Calculated properties

Calculations on perovskite CaTiO3 with 1 Sr for Ca and 1 Hf for Ti in 8 formula units (one quasi-random cell, stress-free) with LDA (remark: not checked against measurements; the perovskite cell's tilts and polarity may come from its cation order) yield a ΔE vs. 0.875 CaTiO3 (perovskite) + 0.125 SrHfO3 (perovskite) of 60.5 meV per formula unit.